Computed values

[DFT (r2SCAN)] Bi6ZnO7(PO4)2 (No. 5): energy above hull = 0.0 meV/atom, cohesive energy = 4.43 eV/atom, density = 7.82 g/cm³, formation energy with spin-orbit coupling = -1.625 eV/atom
[DD-RSH-CAM] MgZn2(AsO4)2 (P21/c), Al on Zn's site: transition level above valence band (+1/-1) = 6.44 eV, transition level below conduction band (+1/-1) = 0.96 eV
[r2SCAN+rVV10] Cu2Al2Te3S (C2), (11-1) surface, ending in Al over Te and, on the other side, ending in CuAlTeS over Cu: mean surface energy = 0.54 J/m², empty surface states below conduction bottom = 0.34 eV, mean tensile surface stress averaged over directions = 0.5 N/m
[DD-RSH-CAM] CdBe2Se3 (Fdd2), interstitial H: transition level above valence band (+1/-1) = 1.85 eV, transition level below conduction band (+1/-1) = 2.00 eV
[DFT (r2SCAN)] AlAs, Ga migration by the interstitial mechanism, zinc-blende, charge +1: migration barrier (in all three dimensions) = 1.38 eV
[r2SCAN+rVV10] MnTaS4 (No. 10): layer net moment = 3.87 μB per formula unit, layer thickness between outermost nuclei = 2.85 Å, layer strain when freed = 0.0 %, layer spacing in the crystal = 5.87 Å, shortest contact between layers = 3.58 Å
[DFT (r2SCAN)] AlN, C atom occupying a N lattice site (C_N) (remark: C_N(+4) may not be converged): metastable transition level above valence band (+4/+3) = -0.13 eV
[r2SCAN+rVV10] Ca2GaGeP (No. 11), (001) surface plane, Ca-terminated, with Ge beneath: outer atoms move out from slab middle (Ca) = -0.24 Å